Computed values

1. PdBiAs (P213): DFT (PBEsol) (remark: without LO-TO splitting) ω_max(Γ) 203 cm⁻¹
2. monoclinic TiSi3C4(010) (Cm), slab thickness = 6.3 Å: r2SCAN meta-GGA theoretical direct band gap 1.489 eV
3. trigonal PbMn2Cl6(11-20) (P-31m), slab thickness = 6.4 Å: DFT (PBEsol) magnetic moment per atom 1.1 μ_B/atom
4. Sn3Ge4 (C2/m), (100) surface, 14.1 Å film, hydrogen-capped: HSE06 hybrid DFT theoretical direct band gap 0.487 eV
5. Ti2Si3C5 (Imm2), Ge substituting for C (next to 4 Si), 1 in 25: DFT-LDA (remark: doubtful: it includes the strain energy of another functional's geometry) energy of substitution 2.2 eV
6. rhombohedral GaS (R-3m), substitutional Ru impurity at the Ga site (RuGa), 1 of 14 replaced: PBEsol+DMFT long-time d-shell moment in the paramagnet (maximum over sites) 0.753 μ_B, highest instantaneous on-site magnetic moment of the d electrons 1.515 μ_B
7. rhombohedral In3Se4 (R-3m), substitutional Ta impurity at the In site (TaIn) (6-fold site), 8.33% Ta-doped: optB86b-vdW electronic DOS in a window of about ±0.4 eV centered on the Fermi energy 0.352 states/eV per atom
8. trigonal Sc3Pd2Cu (P-3m1), substitutional Zr impurity at the Sc site (ZrSc) (next to 1 Cu and 7 Pd), 1 of 18 replaced: DFT (PBEsol) electronic DOS in a window of about ±0.4 eV centered on the Fermi energy 0.780 states/eV per atom
9. hexagonal La2PtPdP2 (P-6m2), substitutional Se impurity at the P site (SeP) (next to 3 Pd), 1 of 8 replaced: optB86b-vdW (remark: doubtful: it includes the strain energy of another functional's geometry) energy of substitution 0.0 eV
10. triclinic Sn2GeSi11 (P1), substitutional As impurity at the Sn site (AsSn) (next to 2 Si and 2 Sn), 1 of 4 replaced: DFT (PBEsol) energy of substitution -0.2 eV
11. monoclinic Y2ScAlO6 (C2/m), substitutional S impurity at the O site (SO) (3-fold site), 1 of 36 replaced: PBEsol0 theoretical maximum bandgap in the neighbourhood of the Fermi energy 6.109 eV, theoretical E_gap (HOMO-LUMO) 6.109 eV
12. hexagonal TiCu3(0001) (P63/mmc), slab thickness = 8.3 Å: PET-OMAD-S (machine-learned potential) surface energy per unit area 1.8 J/m^2
13. orthorhombic Sr2PbGe2 (Cmmm), neutral Ge-on-Pb antisite defect (GePb), 30 atoms per supercell: HSE06 hybrid DFT electronic DOS in a window of about ±0.4 eV centered on the Fermi energy 0.310 states/eV per atom
14. monoclinic CuIrRu8Ni6 (C2/m): r2SCAN meta-GGA ΔHf 0.2 eV atom⁻¹
15. tetragonal Bi2O2BrI (P4mm), freestanding sheet, 1-layer: r2SCAN meta-GGA (remark: doubtful) CBM depth below vacuum 4.9 eV
16. rhombohedral ZnSb2Te (R3m), neutral Zn-on-Te antisite defect (ZnTe), relative to the pure elements, supercell of 28 atoms: PET-MAD-S 1.6+D3(BJ) (machine-learned potential) energy of formation 2.9 eV
17. Ge5S2Se2Te (Cm): DFT (PBEsol) theoretical maximum bandgap in the neighbourhood of the Fermi energy 0.239 eV, theoretical E_gap (HOMO-LUMO) 0.239 eV
18. monoclinic RbCdInI4Br2 (C2): DFT-LDA (remark: doubtful: it relaxed to a cell whose proportions differ from the given one's by over 8%) electron effective mass m* 0.44 m0
19. monoclinic CuSO3 (C2/m), substitutional F impurity at the O site (FO) (2-fold site), 1 of 18 replaced: r2SCAN+D3(BJ) (remark: doubtful) total spin magnetic moment of the cell 1.058 μ_B
20. monoclinic In3GaAs2Sb2 (C2/m): r2SCAN meta-GGA (remark: doubtful: it includes the strain energy of another functional's geometry) ΔHf -0.1 eV atom⁻¹
21. monoclinic Pd5CuAl6 (P2/m), neutral Pd-on-Al antisite defect (PdAl) (8-fold site), relative to the pure elements, supercell of 24 atoms: MACE-MPA-0 (machine-learned potential) energy of formation 0.1 eV
22. cubic LuNi4Cd (F-43m), neutral Ni-on-Cd antisite defect (NiCd), relative to the pure elements, supercell of 24 atoms: SevenNet-l3i5 (machine-learned potential) energy of formation 0.5 eV
23. Al5PAsSb3 (R3m), neutral As vacancy, 40-atom cell: HSE06 hybrid DFT theoretical E_gap (HOMO-LUMO) 0.000 eV
24. monoclinic HfSe3 (P21/m): HSE06 hybrid DFT theoretical maximum bandgap in the neighbourhood of the Fermi energy 0.922 eV, theoretical E_gap (HOMO-LUMO) 0.922 eV [measured: optical gap 1.02 eV (ZrSe3 type, diffuse reflectance spectroscopy)]
25. tetragonal ScTiPd6 (P4/mmm): vdW-DF3-opt1 theoretical electronic band gap 0.0 eV
26. monoclinic B3NPAs(010) (Cm), slab thickness = 4.4 Å: SG4 ionization energy 5.2 eV
27. β-FeSi2: HSE06 hybrid DFT theoretical maximum bandgap in the neighbourhood of the Fermi energy 1.438 eV, theoretical E_gap (HOMO-LUMO) 1.438 eV [measured: band gap 0.87 eV (β, orthorhombic, 298 K, direct)]
28. monoclinic YbCuAl2 (C2/m): DFT (PBEsol) (remark: doubtful: two programs disagree under PBEsol) electronic DOS in a window of about ±0.4 eV centered on the Fermi energy 2.587 states/eV per atom
29. monoclinic K2Sn3Te5(100) (C2/m), slab thickness = 13.6 Å: HISS ionization energy 4.2 eV
30. rhombohedral Ge11Si (R3), neutral missing Ge atom (VGe) (site 6 of 7), 48-atom supercell, Si-rich conditions: SevenNet-0 (machine-learned potential) energy of formation 1.2 eV
31. tetragonal Zr4PtSi (P4/mcc): PET-MAD-S 1.6 (machine-learned potential) mean atomic volume 20 Å³ per atom
32. Ba2CaMoO6 (C2/m), (010) surface, 5.9 Å film: HSE12s+SOC theoretical direct band gap 3.939 eV